trigonal V₆NiP (P-3, trigonal) was studied in r2SCAN+rVV10 (remark: doubtful: it includes the strain energy of another functional's geometry), where its formation energy equals -0.4 eV/atom.